Simulation summary

Re$_{3}$Mo$_{5}$Lu$_{4}$ [#166] | DFT-r2SCAN | shear modulus: 63 GPa | Young's modulus: 169 GPa
CoAsO4 [Cmmm] | DFT-r2SCAN | shear modulus: 146 GPa | Young's modulus: 370 GPa